Simulation summary

- Au3GaSr [I4mm, tetragonal]: WC electronic density of states near the Fermi level (within about 0.2 eV) 0.384 states/eV per atom